Calculated properties

Compound	Symmetry	Theory	Result
Ir2CaAs2	P3221	r2SCAN	ΔEf -0.67 eV atom⁻¹
GaFePbO4	C2	r²SCAN+U	calculated Eg^dir 3.43 eV
double perovskite TiMnLa2O6	-	PBE	total magnetic moment per atom 0.00 Bohr magnetons per atom
KCuCoF7	Imma	r²SCAN+U	largest atom-resolved magnetic moment 3.00 μ_B; magnetisation μ0M 0.17 T; ferromagnetic stabilization energy relative to the lowest competing magnetic order -107 meV per magnetic atom